Task: estimate the GGA-PBE result for MoSn₂S₃Se₃ (No. 156) (remark: doubtful).
Answer: near-Fermi-level density of states (DOS, window half-width ≈ 0.2 eV) 0.224 states/eV per atom